{"compound": "fluorite-type PtAl2", "method": "r2SCAN meta-GGA", "density [g/cc]": 8.04, "cohesive energy [eV per atom]": 5.25, "electronic density of states at the Fermi level N(EF) [per eV per atom]": 0.38, "observed": "density 7.963 g/cm³ (X-ray)"}